First-principles data

* Sn2Si3 (Cm): DFT-LDA (remark: doubtful) density of states within about 0.2 eV of the Fermi level 0.065 states/eV per atom
* WTaNb2C2 (P3m1): r2SCAN meta-GGA density of states within about 0.2 eV of the Fermi level 0.336 states/eV per atom, Drude plasma energy (mean over directions) 4.475 eV, Drude plasma energy (in the basal plane) 4.341 eV, Drude plasma energy (along c) 4.733 eV, resistivity times mean free path, ρλ (mean over directions) 14.59 10⁻¹⁶ Ω m², resistivity times mean free path, ρλ (in the basal plane) 15.10 10⁻¹⁶ Ω m²
* NbNi4 (I4/m), at the lattice parameters of NbPt4: HSE06 hybrid DFT density of states within about 0.2 eV of the Fermi level 0.664 states/eV per atom
* MoV2N (P4/nmm): DFT-LDA density of states within about 0.2 eV of the Fermi level 0.695 states/eV per atom
* LuZrZnCd (I4/mmm): GGA-PBEsol density of states within about 0.2 eV of the Fermi level 0.945 states/eV per atom, shear modulus (Hill average) 26.52 GPa, Young's modulus (Hill average) 72.38 GPa, elastic constant C11 144.1 GPa, elastic constant C12 37.81 GPa, elastic constant C13 85.30 GPa
* Ti5GaAl4 (P4/mmm): r2SCAN meta-GGA density of states within about 0.2 eV of the Fermi level 0.765 states/eV per atom
* Ni3Sn-type lanthanum trialuminide (P6_3/mmc): vdW-DF2 (remark: doubtful) density of states within about 0.2 eV of the Fermi level 0.326 states/eV per atom
* MoSiB4 (Immm), at the lattice parameters of MoAlB4: GGA-PBEsol density of states within about 0.2 eV of the Fermi level 0.262 states/eV per atom, Drude plasma energy (mean over directions) 6.172 eV, resistivity times mean free path, ρλ (mean over directions) 9.800 10⁻¹⁶ Ω m²
* Mg2Y3Al (P-3m1), at the lattice parameters of Mg2Y3In: GGA-PBEsol density of states within about 0.2 eV of the Fermi level 1.005 states/eV per atom, Drude plasma energy (mean over directions) 2.984 eV, Drude plasma energy (in the basal plane) 3.027 eV, Drude plasma energy (along c) 2.897 eV, resistivity times mean free path, ρλ (mean over directions) 17.77 10⁻¹⁶ Ω m², resistivity times mean free path, ρλ (in the basal plane) 17.79 10⁻¹⁶ Ω m²
* CaCd4Zn2 (I4/mmm): r2SCAN meta-GGA density of states within about 0.2 eV of the Fermi level 0.284 states/eV per atom
* TiNbRuAl5 (P4/mmm): GGA-PBEsol density of states within about 0.2 eV of the Fermi level 0.683 states/eV per atom, shear modulus (Hill average) 69.17 GPa, Young's modulus (Hill average) 178.4 GPa, elastic constant C11 196.6 GPa, elastic constant C12 140.5 GPa, elastic constant C13 96.96 GPa
* HfSeTe (P3m1), +3.6% [11-20] uniaxial strain, lateral dimensions fixed: HSE06+D3(BJ) density of states within about 0.2 eV of the Fermi level 0.129 states/eV per atom, energy relative to the unstrained cell 9.961 meV/atom, uniaxial stress, positive in tension 3.498 GPa
* CaCu2SiAs (I4mm), on the lattice of CaPd2SiAs: DFT-LDA density of states within about 0.2 eV of the Fermi level 0.233 states/eV per atom
* Sr2Ir2GaSn (P4mm): r2SCAN meta-GGA density of states within about 0.2 eV of the Fermi level 0.506 states/eV per atom, Drude plasma energy (mean over directions) 2.882 eV, Drude plasma energy (in the basal plane) 2.973 eV, Drude plasma energy (along c) 2.690 eV, resistivity times mean free path, ρλ (mean over directions) 23.78 10⁻¹⁶ Ω m², resistivity times mean free path, ρλ (in the basal plane) 21.96 10⁻¹⁶ Ω m²
* LaAl (P6_3/mmc): r2SCAN meta-GGA (remark: doubtful) density of states within about 0.2 eV of the Fermi level 0.760 states/eV per atom
* TaNbP2 (Pmm2): GGA-PBEsol density of states within about 0.2 eV of the Fermi level 0.109 states/eV per atom
* Ni2SnSb (P-6m2), +2.4% isotropic strain within the (0001) plane: LAK density of states within about 0.2 eV of the Fermi level 0.507 states/eV per atom, mean Fermi velocity 6.536 10⁵ m/s, energy relative to the unstrained cell 12.65 meV/atom, mean in-plane stress, positive in tension 4.489 GPa
* Mo3Ir2Cu3 (Amm2): r²SCAN-L density of states within about 0.2 eV of the Fermi level 1.007 states/eV per atom
* Ag6In (C2/m), at the lattice parameters of Ag6Al: GGA-PBEsol density of states within about 0.2 eV of the Fermi level 0.273 states/eV per atom
* MoRu5 (P-62m): OFR2 density of states within about 0.2 eV of the Fermi level 0.782 states/eV per atom
* Ta2Al (P-62m): r2SCAN meta-GGA density of states within about 0.2 eV of the Fermi level 0.921 states/eV per atom
* LaIr2B2C (I4/mmm): vdW-DF-cx density of states within about 0.2 eV of the Fermi level 0.399 states/eV per atom
* NbWMo4 (Cmm2): GGA-PBEsol density of states within about 0.2 eV of the Fermi level 0.505 states/eV per atom, shear modulus (Hill average) 118.6 GPa, Young's modulus (Hill average) 310.1 GPa, Drude plasma energy (mean over directions) 7.395 eV, resistivity times mean free path, ρλ (mean over directions) 7.561 10⁻¹⁶ Ω m², Poisson's ratio (Hill average) 0.307
* Ti3Zn2Ga (P4/mmm), +1.5% equibiaxial strain in (001), other strain components zero: WC+SOC density of states within about 0.2 eV of the Fermi level 1.001 states/eV per atom